Simulation summary

According to DFT (LDA), orthorhombic LaAlO3 (LAO) [Imma] (remark: doubtful: it includes the strain energy of another functional's geometry) has a ΔE (vs. I4/mcm phase) of 0.15 meV/atom.